Crystal	System	Theory	Remark	Result
elementary step CH₃CNC* + * → CH₂CNC* + H* on Ru(0001)	-	harmonic transition-state theory on r2SCAN+rVV10//rev-vdW-DF2	the same calculation in rev-vdW-DF2 missed its lab check on barriers	log10 of the forward rate constant in s⁻¹ (200 °C) 9.8; log10 of the forward rate constant in s⁻¹ (300 °C) 10.3; log10 of the forward rate constant in s⁻¹ (400 °C) 10.7; log10 of the backward rate constant in s⁻¹ (300 °C, per site at unit coverages) 7.5
Ru(CO)₂(a) → Ru(CO)(a) + CO(a) at the Al-terminated RuAl(100) surface	-	harmonic transition-state theory on RPBE//rev-vdW-DF2	-	log10 of the forward rate constant in s⁻¹ (200 °C) -11.0; log10 of the forward rate constant in s⁻¹ (300 °C) -7.0; log10 of the forward rate constant in s⁻¹ (400 °C) -4.1; log10 of the backward rate constant in s⁻¹ (300 °C, per site at unit coverages) 4.2
the reaction BCl3* → BCl2* + Cl* on Mo(111)	-	harmonic transition-state theory on optB88-vdW//rev-vdW-DF2	the same calculation in rev-vdW-DF2 missed its lab check on barriers	log10 of the forward rate constant in s⁻¹ (200 °C) 12.4; log10 of the forward rate constant in s⁻¹ (300 °C) 12.5; log10 of the forward rate constant in s⁻¹ (400 °C) 12.5; log10 of the backward rate constant in s⁻¹ (300 °C, per site at unit coverages) 7.7; log10 of the reaction probability per collision from the gas (300 °C) 0.0
the reaction PFO* → PO* + F* on Ir(111)	-	harmonic transition-state theory on r2SCAN+rVV10//rev-vdW-DF2	the same calculation in rev-vdW-DF2 missed its lab check on barriers	log10 of the forward rate constant in s⁻¹ (200 °C) 1.8; log10 of the forward rate constant in s⁻¹ (300 °C) 3.9; log10 of the forward rate constant in s⁻¹ (400 °C) 5.3; log10 of the backward rate constant in s⁻¹ (300 °C, per site at unit coverages) 8.8
the reaction Ti(C6H6)2* → Ti(C6H6)* + C6H6* on Al-terminated Al3Ti(110)	-	harmonic transition-state theory on rev-vdW-DF2	this method missed its lab check on barriers; DFT didn't follow the whole path	log10 of the forward rate constant in s⁻¹ (200 °C) 3.1; log10 of the forward rate constant in s⁻¹ (300 °C) 4.9; log10 of the forward rate constant in s⁻¹ (400 °C) 6.2; log10 of the backward rate constant in s⁻¹ (300 °C, per site at unit coverages) -6.2; log10 of the reaction probability per collision from the gas (300 °C) -5.6
dissociation of adsorbed SiBr into adsorbed Br and Si on W(110)	-	harmonic transition-state theory on optB88-vdW//rev-vdW-DF2	the same calculation in rev-vdW-DF2 missed its lab check on barriers; the saddle is mainly another motion than the bond's breaking	log10 of the forward rate constant in s⁻¹ (200 °C) 9.2; log10 of the forward rate constant in s⁻¹ (300 °C) 9.7; log10 of the forward rate constant in s⁻¹ (400 °C) 10.1; log10 of the backward rate constant in s⁻¹ (300 °C, per site at unit coverages) 2.8
elementary step BF₂* + * → BF* + F* on Rh(211)	-	harmonic transition-state theory on rev-vdW-DF2	this method missed its lab check on barriers	log10 of the forward rate constant in s⁻¹ (200 °C) 4.0; log10 of the forward rate constant in s⁻¹ (300 °C) 5.5; log10 of the forward rate constant in s⁻¹ (400 °C) 6.6; log10 of the backward rate constant in s⁻¹ (300 °C, per site at unit coverages) 4.8
I transfer from adsorbed cyclo[C(CH₂CH₃)(SiI₃)CHCHCHCH] to the Si-terminated IrSi(011) surface (indexed with b < a < c) to form adsorbed cyclo[C(CH₂CH₃)(SiI₂)CHCHCHCH]	-	harmonic transition-state theory on RPBE//rev-vdW-DF2	-	log10 of the forward rate constant in s⁻¹ (200 °C) 3.4; log10 of the forward rate constant in s⁻¹ (300 °C) 5.2; log10 of the forward rate constant in s⁻¹ (400 °C) 6.5; log10 of the backward rate constant in s⁻¹ (300 °C, per site at unit coverages) -9.4; log10 of the reaction probability per collision from the gas (300 °C) -15.2
MoO₂Cl₂* → MoOCl₂* + O* on Cl-precovered, Si-terminated tetragonal MoSi₂(112) (8.1 Cl/nm²)	1.24 nm² cell	harmonic transition-state theory on r2SCAN+rVV10//rev-vdW-DF2	the same calculation in rev-vdW-DF2 missed its lab check on clean surfaces' barriers; the surface itself rearranges; the layer rearranges into a higher form than its reference, and a lower one may exist; it may split as it lands; the layer has a lower arrangement that the search missed; may include a further rebuilding of the surface; may be too fast, as any rise to the separated fragments isn't counted	log10 of the forward rate constant in s⁻¹ (200 °C) 11.7; log10 of the forward rate constant in s⁻¹ (300 °C) 11.9; log10 of the forward rate constant in s⁻¹ (400 °C) 12.1
surface reaction CNH(ads) → NH(ads) + C(ads) on Ru/Si-terminated, CsCl-structured RuSi(110)	-	harmonic transition-state theory on optB88-vdW//rev-vdW-DF2	the same calculation in rev-vdW-DF2 missed its lab check on barriers	log10 of the forward rate constant in s⁻¹ (200 °C) -9.1; log10 of the forward rate constant in s⁻¹ (300 °C) -5.6; log10 of the forward rate constant in s⁻¹ (400 °C) -3.1; log10 of the backward rate constant in s⁻¹ (300 °C, per site at unit coverages) -1.9
the reaction CHCHCHCHCHC* → CHCHCCHCHC* + H* on Ni(111)	-	harmonic transition-state theory on r2SCAN+rVV10//rev-vdW-DF2	the same calculation in rev-vdW-DF2 missed its lab check on barriers	log10 of the forward rate constant in s⁻¹ (200 °C) 7.4; log10 of the forward rate constant in s⁻¹ (300 °C) 8.5; log10 of the forward rate constant in s⁻¹ (400 °C) 9.2; log10 of the backward rate constant in s⁻¹ (300 °C, per site at unit coverages) 8.0
splitting of chemisorbed W(OH)Cl₄ into adsorbed WOCl₄ and a hydrogen adatom on Si-terminated WSi₂(112) with the tetragonal structure	-	harmonic transition-state theory on RPBE//rev-vdW-DF2	the surface itself rearranges; only an estimate, as no saddle converged	log10 of the forward rate constant in s⁻¹ (200 °C) 6.8; log10 of the forward rate constant in s⁻¹ (300 °C) 7.9; log10 of the forward rate constant in s⁻¹ (400 °C) 8.7
CHCCH(ads) → CHC(ads) + CH(ads) on Cu(111)	-	harmonic transition-state theory on rev-vdW-DF2	this method missed its lab check on barriers	log10 of the forward rate constant in s⁻¹ (200 °C) -5.2; log10 of the forward rate constant in s⁻¹ (300 °C) -2.0; log10 of the forward rate constant in s⁻¹ (400 °C) 0.3; log10 of the backward rate constant in s⁻¹ (300 °C, per site at unit coverages) 6.9
reaction Ni(CH2CHCH2)(Cp)* → Ni(cyclo[CCHCHCHCH])(CH2CHCH2)* + H* on Al/Ni-terminated NiAl(110) precovered with 0.6 Ni(Cp) per nm²	1.64 nm² cell	harmonic transition-state theory on RPBE//rev-vdW-DF2	DFT didn't follow the whole path; the reactant is unbound in this method, so this means little	log10 of the forward rate constant in s⁻¹ (200 °C) -0.5; log10 of the forward rate constant in s⁻¹ (300 °C) 1.7; log10 of the forward rate constant in s⁻¹ (400 °C) 3.3
surface dissociation step RhH(PF₃)₂* + * → Rh(PF₃)₂* + H* on Al/Rh-terminated RhAl(110)	-	harmonic transition-state theory on rev-vdW-DF2	this method missed its lab check on barriers	log10 of the forward rate constant in s⁻¹ (200 °C) 12.8; log10 of the forward rate constant in s⁻¹ (300 °C) 12.8; log10 of the forward rate constant in s⁻¹ (400 °C) 12.9; log10 of the backward rate constant in s⁻¹ (300 °C, per site at unit coverages) 10.5
reaction Al(C2H5)(Cp)* → Al(Cp)* + C2H5* on Al/Co-terminated CoAl(110)	-	harmonic transition-state theory on r2SCAN+rVV10//rev-vdW-DF2	the same calculation in rev-vdW-DF2 missed its lab check on barriers; the slab's lower magnetic state isn't used	log10 of the forward rate constant in s⁻¹ (200 °C) 0.6; log10 of the forward rate constant in s⁻¹ (300 °C) 2.5; log10 of the forward rate constant in s⁻¹ (400 °C) 3.9; log10 of the backward rate constant in s⁻¹ (300 °C, per site at unit coverages) 5.0
reaction NbH2Cp2* → NbHCp2* + H* on Si-terminated NbSi2(10-12)	-	harmonic transition-state theory on optB88-vdW//rev-vdW-DF2	the same calculation in rev-vdW-DF2 missed its lab check on barriers	log10 of the forward rate constant in s⁻¹ (200 °C) 8.6; log10 of the forward rate constant in s⁻¹ (300 °C) 9.5; log10 of the forward rate constant in s⁻¹ (400 °C) 10.1; log10 of the backward rate constant in s⁻¹ (300 °C, per site at unit coverages) 8.8
reaction Sc(CH3NC(CH3)NCH2)* → Sc* + CH3NC(CH3)NCH2* on Sc/Si-terminated ScSi(010) (axes c < a < b)	-	harmonic transition-state theory on RPBE//rev-vdW-DF2	the program warned about an electronic state	log10 of the forward rate constant in s⁻¹ (200 °C) -4.0; log10 of the forward rate constant in s⁻¹ (300 °C) -1.1; log10 of the forward rate constant in s⁻¹ (400 °C) 0.9; log10 of the backward rate constant in s⁻¹ (300 °C, per site at unit coverages) 8.5
elementary step SiH₂N(C(CH₃)(NCH(CH₃)₂))(CH(CH₃)₂)* → SiHN(C(CH₃)(NCH(CH₃)₂))(CH(CH₃)₂)* + H* over CoSi₂(111) with Si termination	-	harmonic transition-state theory on optB88-vdW//rev-vdW-DF2	the same calculation in rev-vdW-DF2 missed its lab check on barriers	log10 of the forward rate constant in s⁻¹ (200 °C) 6.9; log10 of the forward rate constant in s⁻¹ (300 °C) 7.9; log10 of the forward rate constant in s⁻¹ (400 °C) 8.7; log10 of the backward rate constant in s⁻¹ (300 °C, per site at unit coverages) 7.0
H atom transfer from adsorbed CH₃C(CH₃)NH to the Al-terminated Al₃Ta(110) surface, leaving CH₃C(CH₃)N*	-	harmonic transition-state theory on r2SCAN+rVV10//rev-vdW-DF2	the same calculation in rev-vdW-DF2 missed its lab check on barriers; a structure isn't fully relaxed; the program warned about an electronic state	log10 of the forward rate constant in s⁻¹ (200 °C) 3.2; log10 of the forward rate constant in s⁻¹ (300 °C) 4.9; log10 of the forward rate constant in s⁻¹ (400 °C) 6.1; log10 of the reaction probability per collision from the gas (300 °C) -0.7
surface dissociation step Ti(NH)I* + * → Ti(NH)* + I* on N/Ti-terminated TiN(100)	-	harmonic transition-state theory on r2SCAN+rVV10//rev-vdW-DF2	the same calculation in rev-vdW-DF2 missed its lab check on barriers	log10 of the forward rate constant in s⁻¹ (200 °C) -2.2; log10 of the forward rate constant in s⁻¹ (300 °C) 0.4; log10 of the forward rate constant in s⁻¹ (400 °C) 2.2; log10 of the backward rate constant in s⁻¹ (300 °C, per site at unit coverages) 12.2
cleavage of CH₂C* into CH₂* and a carbon adatom on the Si/Ti-terminated (131) facet of C54-phase TiSi₂ (axis convention a < b < c)	-	harmonic transition-state theory on RPBE//rev-vdW-DF2	-	log10 of the forward rate constant in s⁻¹ (200 °C) -4.9; log10 of the forward rate constant in s⁻¹ (300 °C) -1.7; log10 of the forward rate constant in s⁻¹ (400 °C) 0.5
H atom transfer from adsorbed CHCHCHC to the Al-terminated θ-CuAl₂(001) surface, leaving CCHCHC*	-	harmonic transition-state theory on RPBE//rev-vdW-DF2	-	log10 of the forward rate constant in s⁻¹ (200 °C) 0.6; log10 of the forward rate constant in s⁻¹ (300 °C) 2.8; log10 of the forward rate constant in s⁻¹ (400 °C) 4.4; log10 of the backward rate constant in s⁻¹ (300 °C, per site at unit coverages) 5.5
CH₂CNCH₂(a) → CH₂CN(a) + CH₂(a) at the Si-terminated NiSi₂(111) surface	-	harmonic transition-state theory on RPBE//rev-vdW-DF2	-	log10 of the forward rate constant in s⁻¹ (200 °C) 5.9; log10 of the forward rate constant in s⁻¹ (300 °C) 7.4; log10 of the forward rate constant in s⁻¹ (400 °C) 8.5; log10 of the backward rate constant in s⁻¹ (300 °C, per site at unit coverages) 5.7